Computed values

| crystal | case | method | remark | activation energy of the reverse reaction from the separately adsorbed products [eV] |
|---|---|---|---|---|
| surface reaction MoF_ad → Mo_ad + F_ad on C/Mo(110) (C precoverage 8.9 atoms nm⁻²) | supercell area of 1.12 nm² | RPBE//rev-vdW-DF2 | the surface itself rearranges; the layer rearranges into a lower form than its reference; the layer has a lower arrangement that the search missed; the barrier may be too high, as the path starts above the reactants' lowest state; the layer rearranges into a higher form than its reference, and a lower one may exist; may include a further rebuilding of the surface; the barrier may be too low, as DFT didn't follow the whole path | 1.36 |